Calculations on CaCo2B2 in Fddd with DFT (r2SCAN) yield a reflectance (λ = 450 nm) of 42 %, a reflectance (λ = 550 nm) of 53 %, a reflectance (λ = 633 nm) of 55 % and a reflectance (λ = 650 nm) of 55 %.

With DFT (r2SCAN), we obtain for Sr2CaMg5 in I4/mmm a reflectance (λ = 450 nm) of 66 %, a reflectance (λ = 550 nm) of 67 %, a reflectance (λ = 633 nm) of 66 % and a reflectance (λ = 650 nm) of 67 %.